Simulation summary

At the PBE0-D3(BJ) level, the gas-phase reaction PEt → P + Et shows a P-C bond length to the leaving ligand in the reactant of 1.840 Å, a total Mayer-Wiberg bond order to the leaving ligand of 1.04, a relaxed force constant of the dissociating bond of 273 N/m, a Bader charge of the leaving ligand in the reactant of -0.47 e and a vertical bond dissociation energy, electronic energy only of 306 kJ mol⁻¹.